r2SCAN predicts that La<sub>8</sub>MgNi<sub>2</sub>Al intermetallic (Imm2, orthorhombic) has a number of electrons in occupied 5d states per La atom of 2.3, a barycentre of the filled part of the La 5d band referenced to the Fermi energy of -1.32 eV, a number of electrons in occupied 4f states per La atom of 0.1, a barycentre of the filled part of the La 4f band referenced to the Fermi energy of -1.11 eV, a number of electrons in occupied 3d states per Ni atom of 8.8 and a barycentre of the filled part of the Ni 3d band referenced to the Fermi energy of -2.10 eV.
r2SCAN gives Mg2CoIn8 (P4/mmm) a number of electrons in occupied 3d states per Co atom of 8.0, a barycentre of the filled part of the Co 3d band referenced to the Fermi energy of -1.49 eV, a number of electrons in occupied 5s states per In atom of 1.2, a barycentre of the filled part of the In 5s band referenced to the Fermi energy of -5.30 eV, a number of electrons in occupied 5p states per In atom of 2.1 and a barycentre of the filled part of the In 5p band referenced to the Fermi energy of -3.50 eV.
r2SCAN+rVV10 predicts that barium gold antimonide (Ba<sub>3</sub>Au<sub>4</sub>Sb<sub>4</sub>) (C2/m, monoclinic) has a number of electrons in occupied 5p states per Ba atom of 6.0, a barycentre of the filled part of the Ba 5p band referenced to the Fermi energy of -14.11 eV, a number of electrons in occupied 5d states per Au atom of 9.7, a barycentre of the filled part of the Au 5d band referenced to the Fermi energy of -5.02 eV, a number of electrons in occupied 5s states per Sb atom of 1.8 and a barycentre of the filled part of the Sb 5s band referenced to the Fermi energy of -9.82 eV.
r2SCAN+U+rVV10 predicts that Cl<sub>8</sub>Co<sub>2</sub>KSb (R-3, rhombohedral) has a number of electrons in occupied 5p states per Sb atom of 1.9, a number of electrons in occupied 3p states per Cl atom of 5.5 and a Cl 3p-band center vs. VBM (occupied states) of -2.27 eV.
r2SCAN+rVV10 gives sodium cerium protactinium selenide (Na<sub>2</sub>CePa<sub>2</sub>Se<sub>6</sub>) (C2/m, monoclinic) a number of electrons in occupied 5d states per Ce atom of 1.7, a number of electrons in occupied 4f states per Ce atom of 1.2, a barycentre of the filled part of the Ce 4f band referenced to the Fermi energy of -0.77 eV, a number of electrons in occupied 6d states per Pa atom of 2.4, a number of electrons in occupied 5f states per Pa atom of 1.9 and a barycentre of the filled part of the Pa 5f band referenced to the Fermi energy of -1.18 eV.
r2SCAN+rVV10 predicts that ClIMoO<sub>2</sub> (Cc, monoclinic) has a number of electrons in occupied 3p states per Cl atom of 5.3 and a Cl 3p-band center vs. VBM (occupied states) of -2.24 eV.
r2SCAN gives NOPTh<sub>2</sub> (P3m1, trigonal) a number of electrons in occupied 6d states per Th atom of 1.9, a Th 6d-band center vs. VBM (occupied states) of -3.17 eV, a number of electrons in occupied 5f states per Th atom of 0.6, a Th 5f-band center vs. VBM (occupied states) of -1.78 eV, a number of electrons in occupied 3p states per P atom of 3.8 and a P 3p-band center vs. VBM (occupied states) of -1.12 eV.
r2SCAN gives Hf2AlGe4 (P-4m2) a number of electrons in occupied 5d states per Hf atom of 3.2, a barycentre of the filled part of the Hf 5d band referenced to the Fermi energy of -2.57 eV, a number of electrons in occupied 3p states per Al atom of 2.1, a barycentre of the filled part of the Al 3p band referenced to the Fermi energy of -4.28 eV, a number of electrons in occupied 4s states per Ge atom of 1.3 and a barycentre of the filled part of the Ge 4s band referenced to the Fermi energy of -8.73 eV.